First-principles data

When a (100) film of YPd2Ga (about 7 Å thick, with Al for the outermost Ga) is calculated with PBEsol, the calculated band-gap energy is 0.00 eV.

We ran PBEsol on a neutral phosphorus-on-manganese antisite defect in ZrMnFeP2 [I-4m2, tetragonal] (25-atom supercell) and found that its average nearest-neighbor outward relaxation at the defect site is 0.200 Å and its maximum change in position of a host atom is 0.201 Å.

We ran PBEsol on yttrium-site tin in YSi2 [P6/mmm, hexagonal] (sublattice concentration 1/8) and found that its density of states N(E) averaged over approximately E_F ± 0.4 eV is 0.489 states/eV per atom.

When oxygen-site fluorine (next to 2 Mn and 1 W) in Mn2HfWO8 [Cmmm, orthorhombic] (sublattice concentration 1/16) is calculated with PBEsol+U (remark: not the ground state), the total spin magnetic moment of the cell is 17 Bohr magnetons and the maximum local spin moment is 4.275 Bohr magnetons.

We ran PBEsol on the (100) face of VPt7 [I4/mmm, tetragonal] (3.9 Å thick film) and found that its surface energy γ is 2.34 J/m².

When a sheet of BaSeS [Cmcm] (2 layers) is calculated with HSEsol, the electron affinity (EA) is 3.20 eV.

We ran LDA on Al7P4SbAs2 [P1, triclinic] and found that its calculated band-gap energy is 1.28 eV.

We ran MS1 on a neutral interstitial hydrogen atom in LaIr4B4 [P42/n, tetragonal] (36-atom supercell) and found that its density of states N(E) averaged over approximately E_F ± 0.4 eV is 0.305 states/eV per atom.

We ran HSE03 on a (0001)-oriented film of CoCu4 (≈10-Å-thick layer, film plane {111} in the underlying cubic frame, outermost Cu exchanged for Ag) and found that its calculated band-gap energy is 0.00 eV.

When S substituting for P (next to 4 Nb, 4 P and 1 Ta) in TaNbSi2P2 [P4mm] (1 in 16) is calculated with r2SCAN, the lattice parameter along the a axis is 3.431 Å, the cell parameter along the c axis is 7.728 Å, the mean dopant–neighbour distance over the 9 closest atoms is 2.792 Å and the relative change in volume per atom is 0.199 %.

When PrC3O6H3 [R3m] is calculated with HSEsol, the calculated HOMO-LUMO gap is 4.897 eV and the maximum local spin moment is 1.926 Bohr magnetons.

When the (11-20) face of SrSiV2O8 [P-3, trigonal] (7.9 Å thick film) is calculated with optB86b-vdW, the E_vac − E_F is 5.86 eV.

When a neutral interstitial fluorine atom in In4GaAl2As7 [R3m, rhombohedral] (42-atom cell, chemical potentials of the pure elements) is calculated with HSE06 (remark: doubtful: it includes the strain energy of another functional's geometry), the formation energy is -2.00 eV.

We ran rev-vdW-DF2 on W2Mo2S2Te5Se [Cm] and found that its formation energy is -0.40 eV/atom.

We ran PBEsol on the (100) face of HfNiSi2 [P4/nmm, tetragonal] (7.3 Å thick film) and found that its density of states N(E) averaged over approximately E_F ± 0.2 eV is 0.605 states/eV per atom.

When Ta substituting for Zr in ZrTiVN3 [P3m1] (1 in 4) is calculated with LDA (remark: doubtful: it includes the strain energy of another functional's geometry), the substitution energy is 1.34 eV.

We ran HSEsol on the (110) face of CrMnAl2 [P4mm, tetragonal] (4.1 Å thick film) (remark: doubtful: it includes the strain energy of another functional's geometry) and found that its surface energy γ is 0.84 J/m².

When the (110) face of Y2RuNi [P4/mmm, tetragonal] (9.5 Å thick film) is calculated with HSE06, the calculated band-gap energy is 0.00 eV.

When oxygen-site arsenic (2-fold site) in wolframite-type InVO4 (sublattice concentration 1/16) is calculated with r2SCAN+rVV10 (remark: doubtful: it includes the strain energy of another functional's geometry), the substitution energy is 4.76 eV.

When nitrogen-site boron (next to 4 Hf and 2 Zr) in Hf2ZrTiN4 [P4/mmm, tetragonal] (sublattice concentration 1/16) is calculated with r2SCAN+rVV10, the substitution energy is 2.62 eV.

We ran N12 on Ba8ZnHg3As2P6 [P1] (remark: doubtful: it includes the strain energy of another functional's geometry) and found that its formation energy is -0.74 eV/atom.

We ran r2SCAN on the (110) face of Hf5Co4Zn [P4/mmm, tetragonal] (8.9 Å thick film) and found that its density of states N(E) averaged over approximately E_F ± 0.2 eV is 0.583 states/eV per atom, its spin polarization near E_F is 15.21 % and its maximum local spin moment is 1.459 Bohr magnetons.

We ran WC on Sn substituting for In (site 4 of 6) in Au5Ag2In6Sb2 [P1] (1 in 12) (remark: doubtful: it includes the strain energy of another functional's geometry) and found that its substitution energy is 0.09 eV.

When the (10-10) face of FeCo3Ni8 [P-31m, trigonal] (11.0 Å thick film) is calculated with PET-OMat-S (machine-learned potential), the surface energy γ is 2.50 J/m².

We ran HSE06 on Ni substituting for Mn (site 1 of 2) in RuMn3S6 [R-3] (1 in 9) (remark: not the ground state) and found that its density of states N(E) averaged over approximately E_F ± 0.4 eV is 0.274 states/eV per atom, its spin polarization near E_F is 98.54 %, its total spin magnetic moment of the cell is 30 Bohr magnetons and its maximum local spin moment is 4.116 Bohr magnetons.

As measured, Ni3Al (phase not stated) has a band gap of 0 eV (metallic, no gap). When Ni3Al [Pmmn] is calculated with HSE12s, the calculated band-gap energy is 0.00 eV.

We ran r2SCAN+SOC on indium-site aluminum in Y4Zn3In [R-3m, rhombohedral] (sublattice concentration 1/4) (remark: doubtful: it includes the strain energy of another functional's geometry) and found that its substitution energy is 0.32 eV.

We ran rev-vdW-DF2 on Ba2BiSb3O8 [Cm, monoclinic] and found that its formation energy is -1.98 eV/atom.

When a neutral vacant oxygen site (next to 4 Mg and 2 Mn) in Mg6CrMnO8 [P4/mmm, tetragonal] (32-atom supercell) is calculated with HSE12s, the total spin magnetic moment of the cell is 18 Bohr magnetons and the maximum local spin moment is 4.417 Bohr magnetons.

When a neutral vacant barium site in Ba2ScBiO6 [R-3, rhombohedral] (30-atom supercell) is calculated with PBEsol (remark: doubtful: the moment doesn't fit the electron count, so bands are partly filled on this k-mesh), the total spin magnetic moment of the cell is 1.363 Bohr magnetons and the maximum local spin moment is 0.228 Bohr magnetons.

We ran HISS on TaNi2Si2 [Fmmm, orthorhombic] and found that its calculated band-gap energy is 0.00 eV.

We ran MACE-MPA-0+D3(BJ) (machine-learned potential) on a sheet of LaI3 [Cmcm] (1 layer) and found that its formation energy is -1.85 eV/atom.